- rhombohedral Mg10ZnO10(OH)F in R3m: r2SCAN+rVV10 magnetic moment 0.00 μB/atom
- orthorhombic Mo41C38 in Imm2: PBEsol density 8.90 g/cm³, energy above competing phases 40 meV/atom, states at Fermi level 0.24 per eV per atom